Computed values

Si dangling bond with two Si and one O back bonds near the Si(001)/SiO2 interface, 1.2 Å into the Si from interface 1, total charge 0, reaction: Si-H + HCl → Si-Cl + H2 by HISS (remark: one path at one site in one model; the reactants have a lower arrangement; not checked against measurements) → E_rel of the initial state (ref. charge-neutral passivated site alone and free HCl) 0.62 eV
As DB [one Al, one Ga, one In back-bonded] near the Al2O3/As-terminated In0.5Ga0.5As(001) interface, 1.0 Å into the In0.5Ga0.5As from interface 2, the lower As-terminated (001) face of In0.5Ga0.5As against Al2O3, total charge 0, reaction: As-H + HCl → As-Cl + H2 by RPBE (remark: one path at one site in one model; an end point may not be fully relaxed; not checked against measurements) → E_rel of the initial state (ref. charge-neutral passivated site alone and free HCl) 2.21 eV, reaction energy ΔEr with non-interacting reactants and non-interacting products 0.62 eV